Relaxed structures from a DFT study of aniline adsorbed on α-quartz SiO2(10-10) with 7.6 vicinal silanols per nm²

They can include metastable forms and reference structures, such as a clean host or a free molecule. Learned potentials proposed many of the starting structures, and made any amorphous part.

A slab (C6H27NO70Si30), relaxed in r2SCAN+rVV10 with the first 50 atoms held:
134
Lattice="11.1211 0 0 0.9374 11.7659 0 0 0 30" pbc="T T F"
O 2.27 1.44 5
O 9.13 3.794 5
O 4.869 6.147 5
O 11.729 8.5 5
O 7.468 10.853 5
H 1.326 1.627 5.058
H 8.186 3.98 5.058
H 3.925 6.333 5.058
H 10.785 8.686 5.058
H 6.524 11.04 5.058
H 9.507 0.821 5.15
H 5.245 3.174 5.15
H 0.985 5.527 5.15
H 7.845 7.88 5.15
H 3.584 10.234 5.15
O 10.154 1.363 5.607
O 5.894 3.716 5.607
O 1.633 6.069 5.607
O 8.493 8.422 5.607
O 4.232 10.776 5.607
Si 2.844 0.477 6.166
Si 9.704 2.83 6.166
Si 5.443 5.183 6.166
Si 1.182 7.536 6.166
Si 8.042 9.889 6.166
O 4.239 1.069 6.729
O 11.099 3.422 6.729
O 6.838 5.776 6.729
O 2.577 8.129 6.729
O 9.437 10.482 6.729
O 1.736 0.404 7.335
O 8.596 2.757 7.335
O 4.335 5.111 7.335
O 11.195 7.464 7.335
O 6.935 9.817 7.335
O 6.589 1.14 7.897
O 2.328 3.493 7.897
O 9.188 5.846 7.897
O 4.928 8.199 7.897
O 11.788 10.553 7.897
Si 5.005 1.33 8.123
Si 0.744 3.684 8.123
Si 7.604 6.037 8.123
Si 3.343 8.39 8.123
Si 10.203 10.743 8.123
Si 8.002 1.723 8.425
Si 3.741 4.076 8.425
Si 10.601 6.429 8.425
Si 6.34 8.782 8.425
Si 2.079 11.135 8.425
O 4.744 2.836 8.649
O 9.008 0.483 8.651
O 0.481 5.188 8.653
O 7.342 7.542 8.653
O 3.082 9.895 8.65
O 4.445 0.285 9.225
O 11.328 2.633 9.219
O 7.05 4.989 9.22
O 2.794 7.347 9.224
O 9.619 9.688 9.197
O 0.958 0.155 9.821
O 7.819 2.507 9.817
O 3.547 4.87 9.816
O 10.389 7.211 9.816
O 6.124 9.565 9.818
Si 0.679 1.64 10.394
Si 7.449 3.967 10.399
Si 3.192 6.333 10.41
Si 10.022 8.679 10.385
Si 5.816 11.04 10.409
O 2.039 2.21 11.073
O 11.332 9.276 11.117
O 7.162 11.615 11.094
O 8.751 4.537 11.175
O 4.489 6.903 11.196
O 6.163 3.808 11.36
O 1.905 6.202 11.379
O 8.764 8.538 11.384
O 10.598 1.572 11.46
O 4.594 10.927 11.462
O 8.608 0 12.199
O 2.595 9.324 12.236
O 11.117 4.648 12.408
O 6.841 7.034 12.434
Si 7.022 0.19 12.457
O 4.293 2.298 12.5
Si 2.706 2.567 12.503
Si 9.526 4.889 12.546
Si 1.025 9.6 12.466
Si 10.034 0.619 12.638
Si 5.252 7.261 12.576
Si 5.77 2.95 12.679
Si 1.451 5.323 12.661
Si 8.313 7.675 12.682
Si 4.009 10.015 12.668
O 6.806 1.734 12.879
O 2.504 4.119 12.87
O 9.335 6.446 12.906
O 11.984 11.151 12.876
O 5.023 8.803 12.986
O 7.481 10.978 13.648
O 2.032 1.632 13.67
O 11.616 8.646 13.687
O 8.984 3.939 13.761
O 4.73 6.277 13.777
H 2.528 0.014 13.918
H 1.091 1.746 13.884
H 10.68 8.7 13.941
H 8.105 9.5 13.934
O 10.076 1.462 14.02
H 9.646 2.343 14.015
O 6.012 3.887 13.973
H 8.037 3.98 13.988
H 5.532 4.739 14.022
O 1.603 6.212 14.003
H 3.788 6.294 14.009
H 1.185 7.099 13.995
O 8.49 8.589 14
O 3.862 10.889 14.018
H 6.965 11.328 14.468
H 5.223 11.389 15.553
N 6.172 11.661 15.798
H 3.272 1.708 15.899
C 5.334 1.236 16.267
C 4.227 2.08 16.25
H 6.551 10.998 16.464
H 7.432 1.063 16.695
C 6.565 1.716 16.708
C 4.351 3.393 16.686
H 3.484 4.043 16.669
C 5.572 3.869 17.148
C 6.677 3.025 17.154
H 7.637 3.389 17.5
H 5.665 4.892 17.49

A slab (C6H27NO70Si30), relaxed in r2SCAN+rVV10 with the first 50 atoms held:
134
Lattice="11.1211 0 0 0.9374 11.7659 0 0 0 30" pbc="T T F"
O 2.27 1.44 5
O 9.13 3.794 5
O 4.869 6.147 5
O 11.729 8.5 5
O 7.468 10.853 5
H 1.326 1.627 5.058
H 8.186 3.98 5.058
H 3.925 6.333 5.058
H 10.785 8.686 5.058
H 6.524 11.04 5.058
H 9.507 0.821 5.15
H 5.245 3.174 5.15
H 0.985 5.527 5.15
H 7.845 7.88 5.15
H 3.584 10.234 5.15
O 10.154 1.363 5.607
O 5.894 3.716 5.607
O 1.633 6.069 5.607
O 8.493 8.422 5.607
O 4.232 10.776 5.607
Si 2.844 0.477 6.166
Si 9.704 2.83 6.166
Si 5.443 5.183 6.166
Si 1.182 7.536 6.166
Si 8.042 9.889 6.166
O 4.239 1.069 6.729
O 11.099 3.422 6.729
O 6.838 5.776 6.729
O 2.577 8.129 6.729
O 9.437 10.482 6.729
O 1.736 0.404 7.335
O 8.596 2.757 7.335
O 4.335 5.111 7.335
O 11.195 7.464 7.335
O 6.935 9.817 7.335
O 6.589 1.14 7.897
O 2.328 3.493 7.897
O 9.188 5.846 7.897
O 4.928 8.199 7.897
O 11.788 10.553 7.897
Si 5.005 1.33 8.123
Si 0.744 3.684 8.123
Si 7.604 6.037 8.123
Si 3.343 8.39 8.123
Si 10.203 10.743 8.123
Si 8.002 1.723 8.425
Si 3.741 4.076 8.425
Si 10.601 6.429 8.425
Si 6.34 8.782 8.425
Si 2.079 11.135 8.425
O 9.006 0.483 8.652
O 4.743 2.835 8.653
O 0.482 5.189 8.652
O 7.342 7.542 8.652
O 3.085 9.896 8.652
O 4.457 0.28 9.215
O 11.317 2.64 9.228
O 7.051 4.988 9.217
O 2.768 7.336 9.203
O 9.64 9.694 9.219
O 0.954 0.158 9.817
O 7.806 2.511 9.818
O 3.532 4.857 9.817
O 10.393 7.213 9.818
O 6.147 9.566 9.82
Si 0.615 1.623 10.406
Si 7.463 3.98 10.403
Si 3.184 6.329 10.389
Si 10.102 8.695 10.402
Si 5.84 11.045 10.393
O 11.473 9.286 11.032
O 4.508 6.918 11.105
O 7.183 11.613 11.1
O 1.933 2.192 11.157
O 8.778 4.547 11.16
O 10.479 1.486 11.412
O 6.192 3.855 11.391
O 1.937 6.197 11.403
O 4.614 10.962 11.431
O 8.907 8.59 11.483
O 6.902 6.986 12.22
O 2.68 9.383 12.286
O 4.285 2.299 12.412
O 11.129 4.653 12.394
Si 5.331 7.252 12.448
Si 1.085 9.588 12.442
O 9.492 11.687 12.405
Si 6.971 0.197 12.498
Si 2.695 2.543 12.536
Si 9.541 4.892 12.541
Si 10.015 0.577 12.67
Si 5.744 2.965 12.667
Si 1.464 5.317 12.682
Si 8.32 7.66 12.677
Si 4.119 10.021 12.653
O 6.79 1.754 12.866
O 2.494 4.095 12.914
O 5.154 8.801 12.854
O 11.987 11.128 12.892
O 9.32 6.427 12.962
O 11.609 8.592 13.566
O 2.15 1.58 13.744
O 9.008 3.902 13.734
O 4.809 6.295 13.674
O 7.309 11.038 13.709
H 1.173 7.12 13.942
H 6.369 11.117 13.941
O 10.126 1.466 14.021
H 1.211 1.621 13.982
H 9.703 2.353 13.999
O 5.9 3.851 14.011
H 8.072 3.954 13.988
H 5.49 4.742 13.998
O 1.583 6.223 14.011
H 3.885 6.375 13.955
O 8.19 8.495 14.046
H 7.825 9.399 13.977
O 4.229 10.873 14.024
H 3.778 11.741 14.049
H 11.119 9.019 14.35
H 10.006 10.49 15.613
N 10.587 9.67 15.737
H 10.779 0.29 16.078
H 10.036 8.925 16.143
C 11.809 9.936 16.406
C 1.184 11.236 16.472
H 1.073 7.86 16.814
C 1.452 8.874 16.887
C 2.439 11.467 17.02
H 1.884 0.715 17.062
C 2.703 9.119 17.438
C 3.204 10.413 17.504
H 3.292 8.288 17.806
H 4.186 10.598 17.921

A slab (C6H27NO70Si30), relaxed in r2SCAN+rVV10 with the first 50 atoms held:
134
Lattice="11.1211 0 0 0.9374 11.7659 0 0 0 30" pbc="T T F"
O 2.27 1.44 5
O 9.13 3.794 5
O 4.869 6.147 5
O 11.729 8.5 5
O 7.468 10.853 5
H 1.326 1.627 5.058
H 8.186 3.98 5.058
H 3.925 6.333 5.058
H 10.785 8.686 5.058
H 6.524 11.04 5.058
H 9.507 0.821 5.15
H 5.245 3.174 5.15
H 0.985 5.527 5.15
H 7.845 7.88 5.15
H 3.584 10.234 5.15
O 10.154 1.363 5.607
O 5.894 3.716 5.607
O 1.633 6.069 5.607
O 8.493 8.422 5.607
O 4.232 10.776 5.607
Si 2.844 0.477 6.166
Si 9.704 2.83 6.166
Si 5.443 5.183 6.166
Si 1.182 7.536 6.166
Si 8.042 9.889 6.166
O 4.239 1.069 6.729
O 11.099 3.422 6.729
O 6.838 5.776 6.729
O 2.577 8.129 6.729
O 9.437 10.482 6.729
O 1.736 0.404 7.335
O 8.596 2.757 7.335
O 4.335 5.111 7.335
O 11.195 7.464 7.335
O 6.935 9.817 7.335
O 6.589 1.14 7.897
O 2.328 3.493 7.897
O 9.188 5.846 7.897
O 4.928 8.199 7.897
O 11.788 10.553 7.897
Si 5.005 1.33 8.123
Si 0.744 3.684 8.123
Si 7.604 6.037 8.123
Si 3.343 8.39 8.123
Si 10.203 10.743 8.123
Si 8.002 1.723 8.425
Si 3.741 4.076 8.425
Si 10.601 6.429 8.425
Si 6.34 8.782 8.425
Si 2.079 11.135 8.425
O 4.745 2.837 8.65
O 9.008 0.483 8.652
O 0.482 5.188 8.653
O 7.342 7.541 8.653
O 3.081 9.895 8.651
O 4.448 0.286 9.226
O 11.318 2.632 9.214
O 7.051 4.99 9.226
O 2.806 7.345 9.227
O 9.615 9.687 9.193
O 0.953 0.154 9.82
O 7.804 2.503 9.818
O 3.555 4.866 9.818
O 10.391 7.212 9.814
O 6.127 9.57 9.817
Si 0.662 1.638 10.391
Si 7.473 3.971 10.402
Si 3.218 6.333 10.411
Si 10.006 8.675 10.382
Si 5.81 11.042 10.413
O 2.017 2.216 11.072
O 8.809 4.532 11.126
O 11.303 9.273 11.134
O 7.142 11.62 11.123
O 4.532 6.889 11.182
O 6.234 3.835 11.428
O 1.938 6.209 11.389
O 8.73 8.522 11.355
O 4.569 10.93 11.445
O 10.58 1.562 11.454
O 8.593 0.005 12.218
O 2.578 9.313 12.224
O 4.302 2.287 12.419
O 11.153 4.635 12.394
Si 7.008 0.178 12.489
Si 2.719 2.561 12.485
Si 9.564 4.886 12.506
O 6.857 7.037 12.5
Si 1.01 9.59 12.476
Si 10.028 0.614 12.645
Si 5.263 7.26 12.578
Si 3.989 10.01 12.646
Si 5.763 2.94 12.697
Si 1.481 5.318 12.66
Si 8.342 7.671 12.682
O 6.782 1.716 12.937
O 2.534 4.113 12.867
O 9.369 6.44 12.862
O 11.976 11.144 12.879
O 5.017 8.806 12.952
O 2.085 1.625 13.672
O 9.002 3.939 13.717
O 11.615 8.635 13.7
O 7.495 10.933 13.659
O 4.701 6.287 13.77
H 2.549 0.009 13.922
H 1.153 1.74 13.915
H 10.672 8.674 13.947
O 10.085 1.46 14.023
H 9.663 2.344 14.013
O 5.886 3.843 14.035
H 8.068 4.016 13.972
H 5.444 4.718 14.024
O 1.623 6.206 14.004
H 3.752 6.31 13.977
H 1.197 7.091 13.998
O 8.621 8.582 13.982
H 8.206 9.479 13.969
O 3.847 10.866 14.007
H 6.946 11.166 14.488
H 4.919 8.753 15.643
H 5.172 11.075 15.587
N 6.142 11.098 15.889
C 5.865 8.693 16.168
H 5.8 6.567 16.371
C 6.587 9.858 16.417
H 5.38 0.118 16.501
C 6.367 7.466 16.58
C 7.804 9.786 17.091
C 7.582 7.39 17.249
H 8.374 10.692 17.271
C 8.293 8.556 17.508
H 7.972 6.431 17.566
H 9.242 8.51 18.028

A slab (C6H27NO70Si30), relaxed in r2SCAN+rVV10 with the first 50 atoms held:
134
Lattice="11.1211 0 0 0.9374 11.7659 0 0 0 30" pbc="T T F"
O 2.27 1.44 5
O 9.13 3.794 5
O 4.869 6.147 5
O 11.729 8.5 5
O 7.468 10.853 5
H 1.326 1.627 5.058
H 8.186 3.98 5.058
H 3.925 6.333 5.058
H 10.785 8.686 5.058
H 6.524 11.04 5.058
H 9.507 0.821 5.15
H 5.245 3.174 5.15
H 0.985 5.527 5.15
H 7.845 7.88 5.15
H 3.584 10.234 5.15
O 10.154 1.363 5.607
O 5.894 3.716 5.607
O 1.633 6.069 5.607
O 8.493 8.422 5.607
O 4.232 10.776 5.607
Si 2.844 0.477 6.166
Si 9.704 2.83 6.166
Si 5.443 5.183 6.166
Si 1.182 7.536 6.166
Si 8.042 9.889 6.166
O 4.239 1.069 6.729
O 11.099 3.422 6.729
O 6.838 5.776 6.729
O 2.577 8.129 6.729
O 9.437 10.482 6.729
O 1.736 0.404 7.335
O 8.596 2.757 7.335
O 4.335 5.111 7.335
O 11.195 7.464 7.335
O 6.935 9.817 7.335
O 6.589 1.14 7.897
O 2.328 3.493 7.897
O 9.188 5.846 7.897
O 4.928 8.199 7.897
O 11.788 10.553 7.897
Si 5.005 1.33 8.123
Si 0.744 3.684 8.123
Si 7.604 6.037 8.123
Si 3.343 8.39 8.123
Si 10.203 10.743 8.123
Si 8.002 1.723 8.425
Si 3.741 4.076 8.425
Si 10.601 6.429 8.425
Si 6.34 8.782 8.425
Si 2.079 11.135 8.425
O 9.004 0.482 8.651
O 4.746 2.836 8.652
O 0.484 5.19 8.651
O 7.342 7.541 8.654
O 3.081 9.895 8.653
O 4.422 0.277 9.2
O 11.307 2.637 9.223
O 7.062 4.986 9.217
O 2.795 7.344 9.224
O 9.65 9.695 9.217
O 0.93 0.152 9.819
O 7.812 2.506 9.82
O 3.549 4.862 9.818
O 10.404 7.217 9.817
O 6.124 9.565 9.815
Si 0.64 1.633 10.405
Si 7.519 3.987 10.395
Si 3.212 6.33 10.404
Si 10.055 8.683 10.403
Si 5.771 11.035 10.388
O 2.01 2.208 11.051
O 8.871 4.552 11.088
O 4.535 6.893 11.149
O 7.091 11.628 11.104
O 11.364 9.248 11.169
O 6.302 3.907 11.445
O 1.952 6.204 11.406
O 8.779 8.554 11.385
O 4.524 10.906 11.403
O 10.561 1.535 11.481
O 9.489 11.681 12.191
O 4.349 2.33 12.271
Si 6.985 0.187 12.443
Si 2.76 2.551 12.439
O 11.17 4.64 12.42
O 6.881 7.002 12.419
O 2.596 9.358 12.394
Si 9.583 4.901 12.496
Si 5.291 7.245 12.533
Si 1.009 9.597 12.546
Si 9.962 0.594 12.658
Si 5.789 2.963 12.656
Si 1.508 5.302 12.676
Si 8.341 7.666 12.667
Si 4.054 10.018 12.678
O 6.812 1.734 12.863
O 2.554 4.091 12.871
O 9.388 6.456 12.864
O 5.088 8.799 12.901
O 11.908 11.137 12.957
O 2.161 1.559 13.578
O 8.974 3.963 13.691
O 4.739 6.284 13.738
O 7.413 10.991 13.669
O 11.605 8.62 13.752
H 8.043 4.067 13.945
H 2.838 0.036 13.984
O 9.797 1.414 14.033
H 9.473 2.336 13.974
O 5.877 3.815 14.027
H 5.437 4.69 14.031
O 1.657 6.195 14.019
H 3.8 6.334 13.981
H 1.218 7.072 14.017
O 8.512 8.555 14.006
H 10.663 8.647 13.99
H 8.099 9.444 13.998
O 4.175 10.905 14.019
H 6.494 11.071 13.966
H 1.815 1.954 14.402
H 10.576 0.505 15.847
H 11.054 2.857 15.986
H 1.718 4.557 16.032
C 0.953 2.567 16.212
C 1.963 3.525 16.25
H 1.476 11.084 16.346
N 0.232 0.273 16.451
C 1.238 1.216 16.48
C 3.274 3.163 16.538
H 4.061 3.906 16.551
C 2.561 0.865 16.788
C 3.558 1.827 16.811
H 4.575 1.529 17.038
H 3.738 11.592 16.987
